Computed values

Calculations on La6WO12 (R-3) with r2SCAN yield a frequency-pressure slope of the highest phonon mode of 4.8 cm-1/GPa, a mode gamma of the highest-energy phonon of 0.84, a smallest Gruneisen parameter of phonon modes at 50 cm-1 and above of 0.62 and a bulk modulus (K) of 132 GPa.
With r2SCAN, we obtain for half-Heusler MnNiSb a frequency-pressure slope of the highest phonon mode of 4.2 cm-1/GPa, a mode gamma of the highest-energy phonon of 2.00, a smallest Gruneisen parameter of phonon modes at 50 cm-1 and above of 1.98 and a bulk modulus (K) of 110 GPa.
Calculations on Bi8Se9 (R-3m) with r2SCAN+rVV10 yield a frequency-pressure slope of the highest phonon mode of 2.5 cm-1/GPa, a mode gamma of the highest-energy phonon of 0.45, a smallest Gruneisen parameter of phonon modes at 50 cm-1 and above of 0.0 and a bulk modulus (K) of 32 GPa.
Calculations on monoclinic Zn₂Ge₃O₈ (No. 12) with r2SCAN yield a frequency-pressure slope of the highest phonon mode of 4.8 cm-1/GPa, a mode gamma of the highest-energy phonon of 1.06, a smallest Gruneisen parameter of phonon modes at 50 cm-1 and above of 0.73 and a bulk modulus (K) of 168 GPa.
With r2SCAN+rVV10, we obtain for In2SbP (I-42d) a frequency-pressure slope of the highest phonon mode of 8.0 cm-1/GPa, a mode gamma of the highest-energy phonon of 1.44, a smallest Gruneisen parameter of phonon modes at 50 cm-1 and above of -0.5 and a bulk modulus (K) of 57 GPa.
With r2SCAN, we obtain for rhombohedral ordered Mg₀.₅Hg₀.₅O (No. 166) a frequency-pressure slope of the highest phonon mode of 5.8 cm-1/GPa, a mode gamma of the highest-energy phonon of 0.82, a smallest Gruneisen parameter of phonon modes at 50 cm-1 and above of -0.1 and a bulk modulus (K) of 97 GPa.
Calculations on monoclinic SrAl₄O₇ (No. 15) with r2SCAN yield a frequency-pressure slope of the highest phonon mode of 6.2 cm-1/GPa, a mode gamma of the highest-energy phonon of 0.73, a smallest Gruneisen parameter of phonon modes at 50 cm-1 and above of -1.4 and a bulk modulus (K) of 113 GPa.
With r2SCAN, we obtain for spinel Cu₂GeO₄ a frequency-pressure slope of the highest phonon mode of 0.9 cm-1/GPa, a mode gamma of the highest-energy phonon of 0.08, a smallest Gruneisen parameter of phonon modes at 50 cm-1 and above of -0.7 and a bulk modulus (K) of 70 GPa.
Calculations on tetragonal Sr₃HfRuO₇ (No. 107) with r2SCAN yield a frequency-pressure slope of the highest phonon mode of 7.0 cm-1/GPa, a mode gamma of the highest-energy phonon of 1.46, a smallest Gruneisen parameter of phonon modes at 50 cm-1 and above of -1.8 and a bulk modulus (K) of 150 GPa.
With r2SCAN, we obtain for monoclinic Ba₃Bi₂(PO₄)₄ (No. 15) a frequency-pressure slope of the highest phonon mode of 1.6 cm-1/GPa, a mode gamma of the highest-energy phonon of 0.08, a smallest Gruneisen parameter of phonon modes at 50 cm-1 and above of -0.26 and a bulk modulus (K) of 55 GPa.
Calculations on Ba3Bi2O7 (I4/mmm) with r2SCAN yield a frequency-pressure slope of the highest phonon mode of 5.2 cm-1/GPa, a mode gamma of the highest-energy phonon of 1.12, a smallest Gruneisen parameter of phonon modes at 50 cm-1 and above of -0.01 and a bulk modulus (K) of 104 GPa.
Experimentally, SiC (β (cubic), F-43m) has a bulk modulus of 224 GPa. Calculations on 21R-SiC (No. 160) with r2SCAN yield a frequency-pressure slope of the highest phonon mode of 4.5 cm-1/GPa, a mode gamma of the highest-energy phonon of 1.07, a smallest Gruneisen parameter of phonon modes at 50 cm-1 and above of -0.03 and a bulk modulus (K) of 228 GPa.
With r2SCAN, we obtain for L21 Co₂MnAl a frequency-pressure slope of the highest phonon mode of 3.0 cm-1/GPa, a mode gamma of the highest-energy phonon of 1.62, a smallest Gruneisen parameter of phonon modes at 50 cm-1 and above of 1.62 and a bulk modulus (K) of 195 GPa.
With r2SCAN, we obtain for sulvanite Cu3VS4 (P-43m) a frequency-pressure slope of the highest phonon mode of 1.4 cm-1/GPa, a mode gamma of the highest-energy phonon of 0.14, a smallest Gruneisen parameter of phonon modes at 50 cm-1 and above of -0.1 and a bulk modulus (K) of 47 GPa.
Calculations on Sr5Nb4O15 (P-3c1) with r2SCAN yield a frequency-pressure slope of the highest phonon mode of 5.2 cm-1/GPa, a mode gamma of the highest-energy phonon of 0.80, a smallest Gruneisen parameter of phonon modes at 50 cm-1 and above of 0.2 and a bulk modulus (K) of 130 GPa.
Calculations on orthorhombic V₃CAs (No. 63) with r2SCAN yield a frequency-pressure slope of the highest phonon mode of 2.9 cm-1/GPa, a mode gamma of the highest-energy phonon of 0.73, a smallest Gruneisen parameter of phonon modes at 50 cm-1 and above of 0.4 and a bulk modulus (K) of 194 GPa.
With r2SCAN+rVV10, we obtain for stannite-type Cu₂HgSiTe₄ a frequency-pressure slope of the highest phonon mode of 8.2 cm-1/GPa, a mode gamma of the highest-energy phonon of 1.32, a smallest Gruneisen parameter of phonon modes at 50 cm-1 and above of -0.2 and a bulk modulus (K) of 57 GPa.
With r2SCAN, we obtain for monoclinic CoV₂S₄ (No. 12) a frequency-pressure slope of the highest phonon mode of 2.8 cm-1/GPa, a mode gamma of the highest-energy phonon of 0.57, a smallest Gruneisen parameter of phonon modes at 50 cm-1 and above of 0.57 and a bulk modulus (K) of 80 GPa.
With r2SCAN, we obtain for tetragonal Cr₅Ge₃ (No. 140) a frequency-pressure slope of the highest phonon mode of 5.4 cm-1/GPa, a mode gamma of the highest-energy phonon of 1.59, a smallest Gruneisen parameter of phonon modes at 50 cm-1 and above of 0.7 and a bulk modulus (K) of 81 GPa.
Calculations on monoclinic VOF₃ (No. 14) with r2SCAN+rVV10 yield a frequency-pressure slope of the highest phonon mode of 2.8 cm-1/GPa, a mode gamma of the highest-energy phonon of 0.05, a smallest Gruneisen parameter of phonon modes at 50 cm-1 and above of -0.13 and a bulk modulus (K) of 19 GPa.
With r2SCAN, we obtain for MgCu4Sn-type YMgNi₄ a frequency-pressure slope of the highest phonon mode of 5.5 cm-1/GPa, a mode gamma of the highest-energy phonon of 2.45, a smallest Gruneisen parameter of phonon modes at 50 cm-1 and above of 0.7 and a bulk modulus (K) of 132 GPa.
Calculations on coldwellite (Pd₃Ag₂S) with r2SCAN yield a frequency-pressure slope of the highest phonon mode of 6.4 cm-1/GPa, a mode gamma of the highest-energy phonon of 2.01, a smallest Gruneisen parameter of phonon modes at 50 cm-1 and above of 0.6 and a bulk modulus (K) of 124 GPa.
Calculations on 1:2 ordered perovskite Ba₃CoNb₂O₉ with r2SCAN+U yield a frequency-pressure slope of the highest phonon mode of 6.2 cm-1/GPa, a mode gamma of the highest-energy phonon of 1.16, a smallest Gruneisen parameter of phonon modes at 50 cm-1 and above of 0.46 and a bulk modulus (K) of 147 GPa.
Calculations on monoclinic Cr₂MoF₈ (No. 12) with r2SCAN+U yield a frequency-pressure slope of the highest phonon mode of 7.8 cm-1/GPa, a mode gamma of the highest-energy phonon of 0.89, a smallest Gruneisen parameter of phonon modes at 50 cm-1 and above of -1.3 and a bulk modulus (K) of 73 GPa.